Calculated properties

crystal & space group & method & remark & top zone-centre optical mode [cm⁻¹] \\
\hline
SiZrCN & #123 & PBE & without LO-TO splitting & 593 \\
Mg5Se2Te3 & R-3m & PET-MAD-S 1.6 (machine-learned potential) & without LO-TO splitting & 302 \\